{"compound": "the gas-phase dissociative ionization e⁻ + AlCpMe2 → AlCpMe + CH3⁺ + 2 e⁻", "method": "PBE0-D3(BJ)//ωB97X-D3(BJ)", "remark": "not checked against measurements", "thermochemical threshold energy at 0 K [eV]": 13.15}
{"compound": "gas-phase reaction HfEtCl3 → HfHCl3 + C2H4", "method": "PBE0-D3(BJ)", "remark": "not checked against measurements", "reaction enthalpy at 298 K [kJ/mol]": 152.8, "reaction entropy at 298 K and 1 bar [J/(mol K)]": 140}
{"compound": "Ga5Pd13", "space_group": "C2/m", "system": "r2SCAN structure, axes b < c < a", "method": "r2SCAN + Boltzmann transport with a constant mean free path", "remark": "not checked against measurements", "transverse orbital magnetoresistance Δρ/ρ (averaged over three axes, with field times mean free path at 100 T nm) [%]": 4.0, "transverse orbital magnetoresistance Δρ/ρ (averaged over three axes, with field times mean free path at 1000 T nm) [%]": 81, "longitudinal orbital magnetoresistance Δρ/ρ (averaged over three axes, with field times mean free path at 100 T nm) [%]": 2.1, "longitudinal orbital magnetoresistance Δρ/ρ (averaged over three axes, with field times mean free path at 1000 T nm) [%]": 32}
{"compound": "surface decomposition of SiCl3F* to SiCl2F* + Cl* on the Si termination of tetragonal-phase MoSi2(112)", "method": "r2SCAN+rVV10//rev-vdW-DF2", "remark": "not checked against measurements", "reaction energy (each species adsorbed separately) [eV]": -1.42}
{"compound": "gaseous Zr(OEt)⁺", "system": "cation of: ethoxozirconium", "method": "ωB97M-V//ωB97X-D3(BJ)", "ground-state spin multiplicity": 3}
{"compound": "low-density a-InGaZnO4 (ρ = 5.24 g/cm³)", "system": "Ga atom (neighbours O at 1.82, 1.85 and 1.89 Å; nearest metal Zn at 2.71 Å; 1.74 Å from the defect) with the most spin in its sphere at an O vacancy (charge +1; the missing O was bonded to 1 In, 1 Ga and 1 Zn; nearest metals Ga at 1.7 Å, In at 2.2 Å, Zn at 3.0 Å, Zn at 3.4 Å and Zn at 3.8 Å)", "method": "HSE06 on r2SCAN geometries", "remark": "not checked against measurements; a learned potential made the glass; this method's Ga and In couplings were 30 to 70% too small in two measured radicals; the isotropic part lacks core polarization; this form is never the stable one in HSE06", "isotropic ⁶⁹Ga hyperfine coupling [MHz]": 1735, "principal ⁶⁹Ga hyperfine value (smallest in size) [MHz]": 1660, "principal ⁶⁹Ga hyperfine value (middle in size) [MHz]": 1664, "principal ⁶⁹Ga hyperfine value (largest in size) [MHz]": 1881}
{"compound": "ZnPd2", "space_group": "Pnma", "method": "RPBE//rev-vdW-DF2", "remark": "not checked against measurements; counts from a falsely ferromagnetic state of an element", "harmonic enthalpy of formation at 298 K [eV/atom]": -0.449}
{"compound": "gas-phase reaction IrCp(CO)(NCMe) → IrCp(NCMe) + CO", "system": "NCMe: acetonitrile", "method": "a collision-limit estimate on CCSD(T)//PBE0-D3(BJ)", "remark": "not checked against measurements", "log10 of an upper bound on the high-pressure rate constant in s⁻¹ (200 °C)": -10.7, "log10 of an upper bound on the high-pressure rate constant in s⁻¹ (300 °C)": -5.6, "log10 of an upper bound on the high-pressure rate constant in s⁻¹ (400 °C)": -1.9}
{"compound": "clean strained-Si (001) surface (2×1, −3.0% in-plane strain)", "system": "reaction Al (second layer) + Si (top layer) → Al (top layer) + Si (second layer) (direct exchange between the top two layers; the two bonded atoms swap places directly, with no adatom or vacancy to help), 2.22 nm² cell", "method": "RPBE//r2SCAN+rVV10", "remark": "not checked against measurements; the reference surface relaxed to a lower form", "reaction energy [eV]": -0.37, "reaction energy (to the product, at the best site found) [eV]": -0.45}
{"compound": "hydrogenated amorphous carbon (a-C:H) with 36% H (modelled as C96H54)", "system": "one CO2 molecule, at one cell's bottleneck, in a ring of 21 C atoms, centred 1.52 Å from the nearest atom of the undisturbed glass, closest contact O to H 1.83 Å, at the transition state", "method": "r2SCAN+rVV10", "remark": "the glass is a bond-switching model; for the intact gas, which may also react with the glass", "Bader charge of the molecule [e]": -0.08, "longest bond length in the molecule [Å]": 1.167, "largest displacement of an atom of the glass [Å]": 0.68, "strain energy of the glass [eV]": 0.69}
{"compound": "CHCOH on Ni(111)", "method": "RPBE//rev-vdW-DF2", "remark": "the same calculation in rev-vdW-DF2 missed its lab check", "adsorption energy (negative if bound) [eV]": -2.34, "formation energy (against CH4(g), H2O(g) and H2(g)) [eV]": 3.30}
{"compound": "amorphous MoO3 with 4.1 OH per nm² (a model of molybdenum's native oxide)", "system": "butylphosphonic acid adsorbed, 1.46 nm² cell", "method": "r2SCAN+rVV10", "remark": "not checked against measurements; one patch of a glass that a learned potential made", "molecular adsorption energy (negative if bound) [eV]": -1.81}
{"compound": "4H-silicon carbide", "space_group": "P63mc", "system": "Si-vacancy-assisted migration of Si-site Se, path: the lowest for long-range travel within one plane, charge +1", "method": "r²SCAN", "remark": "a rival form or path lies close; the supercell may bias an open shell's anisotropy; not checked against measurements", "migration barrier at a hydrostatic volume change of -1.5% [eV]": 6.188, "migration barrier at a hydrostatic volume change of +1.5% [eV]": 5.760, "migration barrier at -2% biaxial strain in the (001) plane [eV]": 6.587, "migration barrier at +2% biaxial strain in the (001) plane [eV]": 5.370, "migration barrier at -1% strain under uniaxial stress along [100] in the most favourable orientation [eV]": 6.154, "migration barrier at +1% strain under uniaxial stress along [100] in the most favourable orientation [eV]": 5.867}
{"compound": "gas-phase dissociative ionization e⁻ + n-C4H10 → CH3CHCH2CH3 + H⁺ + 2 e⁻", "system": "parent molecule: butane", "method": "CCSD(T)//ωB97X-D3(BJ)", "thermochemical threshold energy at 0 K [eV]": 17.77}
{"compound": "HfO2 on SiO2/Si(001)", "system": "O atom (bonded to 1 Si at 1.56 Å and 1 Hf at 2.01 Å with an angle of 126°; 0.1 Å into the amorphous HfO2 from the SiO2/HfO2 interface nearest the channel's upper face) in a stack", "method": "PBEsol ΔSCF on HSE06 geometries", "remark": "atoms' shifts narrowly missed their lab check; one small model of the interface; includes this model's interface dipole", "core-level O 1s binding-energy shift (relative to the mean line inside the amorphous SiO2 on the channel's upper face) [eV]": -1.53, "initial-state part of the O 1s shift (relative to the mean line inside the amorphous SiO2 on the channel's upper face) [eV]": -1.09, "final-state (screening) part of the O 1s shift (relative to the mean line inside the amorphous SiO2 on the channel's upper face) [eV]": -0.44}
{"compound": "clean molybdenum (110) versus OH-terminated amorphous HfO2 (6.7 OH/nm²)", "system": "initial uptake of MoO2Cl2 after the inhibitor acetylacetone (enol) (100 Pa; a layer with a one-molecule gap in each cell wherever it stays), precursor at 10 Pa", "method": "transition-state theory on rev-vdW-DF2//r2SCAN+rVV10 (no better than guessing on published processes)", "remark": "this method missed its lab check on sticking probabilities; first steps on ideal surfaces, not a film's selectivity; one patch of a glass that a learned potential made; this approach missed its lab check on selectivity; uptake on HfO2 is rough; uptake on Mo(110) may be too high", "log10 of the uptake rate on Mo(110) over that on HfO2 (250 °C)": 0.9}